Computed values

YGaAl2N4 (P3m1, no. 156) by DFT-r2SCAN (remark: without LO-TO splitting) -> ω_max(Γ) 813 cm-1